DFT results

According to DFT-PBE, CdZr3 (Pm-3m) has a volume of 22.2 Å³/atom. According to DFT (LDA), NiCoFe2 (Imm2) has a density of states within about 0.2 eV of the Fermi level of 1.229 states/eV per atom, a mean Fermi velocity of 2.266 10⁵ m/s, a spin polarisation near the Fermi level of -12.80 % and a largest spin moment on one atom of 2.158 μB. According to PET-MAD-S 1.6 (machine-learned potential), AgLiH2 (R-3m) (remark: without LO-TO splitting) has a highest zone-center phonon of 940 cm-1. According to DFT-PBE, CoNiNa2As2 (P-4m2) ((110) in-plane biaxial strain of -2.25%, no out-of-plane cell relaxation) has a magnetic moment of 0.27 μB/atom. At the PBE+U level, HfMnO3 (Pnma) shows a formation energy of -3.17 eV/atom. According to DFT-PBEsol, ScBi2FeO6 (R3) (-2.4% biaxial strain in the (0001) plane) has a volume of 12.6 Å³/atom. At the DFT-PBE level, Sr2HfZrO6 (Fm-3m) shows a hole mass (harmonic mean over directions) of 1.278 m_e. According to DFT-PBEsol, C5Si (P3m1) ((0001) biaxial strain, ε = +1.5%) has an electron effective mass of 0.42 m_e. According to DFT-PBEsol, ordered WS0.5Se1.5 (P3m1) (remark: doubtful: it includes the strain energy of another functional's geometry) has a formation energy of -0.68 eV/atom. At the DFT-PBEsol level, β-TiPt shows a density of 13.05 g/cm³, a mean distance to the nearest neighbour of 2.718 Å, a lattice constant a of 3.139 Å and a mean distance from the Pt site to its 8 nearest neighbours of 2.718 Å. As measured, it has a = 3.192 Å (B2). At the RPBE level, SmLa (R-3m) (+1.5% uniaxial strain along [1-100]) shows a magnetic moment of 3.44 μB/atom. At the DFT-PBE level, AgIn (P4/mmm) (+1% biaxial strain in the (100) plane) (remark: doubtful) shows an energy relative to the unstrained cell of 0.212 meV/atom. According to rVV10, Mn2SSe (P4mm) (+1.5% biaxial strain in the (001) plane) has a magnetic moment of 0.00 μB/atom. According to DFT-PBE, Hf2HF (P-4m2) (P = 6 GPa) has a density of states within about 0.2 eV of the Fermi level of 0.486 states/eV per atom and a mean Fermi velocity of 3.364 10⁵ m/s. According to SevenNet-l3i5 (machine-learned potential), Al2TiScO6 (R3) has a volume of 9.9 Å³/atom. At the PET-MAD-S 1.6 (machine-learned potential) level, ordered Sn0.375Si0.125Ge0.5 (P3m1) shows a volume of 27.2 Å³/atom. At the HSEsol level, cubic TiO2 (Fm-3m) shows a theoretical band gap of 2.53 eV. Measurements on TiO2 (phase not stated) find a band gap of 3.03 eV (0 K, direct). At the SevenNet-0 (machine-learned potential) level, GaInO3 (R-3) (remark: without LO-TO splitting) shows a highest zone-center phonon of 608 cm-1. According to HSE06@PBE, La2SSe2 (P-6m2) ((10-10) biaxial strain, ε = +1.2%) has a theoretical smallest direct gap of 2.431 eV. At the PBEsol+D3 level, ordered MgS0.6Se0.4 (R3m) shows a theoretical smallest direct gap of 2.702 eV. According to GFN1-xTB (tight binding), Si5C3Ge2 (R3m) ((0001) biaxial strain, ε = +2%) has a density of states within about 0.2 eV of the Fermi level of 0.074 states/eV per atom, an energy relative to the unstrained cell of 7.966 meV/atom and a mean in-plane stress, positive in tension of 4.309 GPa. According to rev-vdW-DF2, ordered Hf0.5Zr0.5TaSi2 (Pmm2) ((001) biaxial strain, ε = +1%) has a volume of 17.1 Å³/atom. At the DFT-PBEsol level, HfSn3O8 (Pmmm) (at 4.5 GPa) shows a hole mass (harmonic mean over directions) of 0.960 m_e. According to DFT-PBEsol, Al2HgS4 (P-42m) (remark: doubtful: it includes the strain energy of another functional's geometry) has a formation energy of -0.83 eV/atom. At the MACE-MPA-0 (machine-learned potential) level, SnBaS3 (P63/mmc) shows a volume of 26.6 Å³/atom. At the WC level, NiVSi (F-43m) (same cell size and shape as TaNiSi) shows a theoretical band gap of 0.00 eV. According to PET-OMat-S (machine-learned potential), Au3Sb4Sn2 (P-3m1) has a lowest optical phonon at the zone centre (negative if imaginary) of 27.13 cm⁻¹. According to rev-vdW-DF2, TaMoSe4 (P-6m2) (+1.2% biaxial strain in the (0001) plane) has a volume of 21.7 Å³/atom. At the PBE+D3(BJ) level, VPBr (P-6m2) (same cell size and shape as TaPBr) shows a density of states within about 0.2 eV of the Fermi level of 0.944 states/eV per atom. According to DFT-PBEsol, γ-AlLiO2 has a static dielectric constant of 6.1. At the DFT (LDA) level, ordered Zr0.5Ti0.5Si0.5Ge0.5 (Pm) shows a volume of 16.1 Å³/atom. At the DFT (LDA) level, In4NAs3 (R3m) ((10-10) biaxial strain, ε = -1.2%) shows a lattice constant c of 39.83 Å, a density of 6.101 g/cm³, a mean distance to the nearest neighbour of 2.419 Å, a shortest distance from N to its first shell of neighbours of 2.131 Å, a longest distance from N to its first shell of neighbours of 2.442 Å and a strain normal to the (10-10) plane of 1.273 %.